DFT results

1. vacuum-separated ZrO2 (111) slab containing 5 cation layers and constructed from the monoclinic structure (space group P21/c), each surface carrying 6 added H2O per 49 Å²: PBEsol on r2SCAN+rVV10 geometries (remark: not checked against measurements) energy relative to the bulk monoclinic (P21/c) phase and free H2O at 0 K -228.1 meV per cation
2. vacuum-separated HfO2 (-101) slab containing 8 cation layers and constructed from the monoclinic structure (space group P21/c), each surface carrying 3 added H2O per 35 Å²: LDA on r2SCAN+rVV10 geometries (remark: not checked against measurements) energy relative to the bulk monoclinic (P21/c) phase and free H2O at 0 K -181.9 meV per cation